PBE+D2 predicts that AlB3As4 [Imm2] (remark: doubtful) has a DOS near EF (about ±0.2 eV) of 0.060 states/eV per atom. r2SCAN predicts that Sr4In2PN [Amm2] (remark: doubtful: the average over energy may be far from the value at the Fermi level itself, and can even change the other way) has a DOS near EF (about ±0.2 eV) of 0.453 states/eV per atom.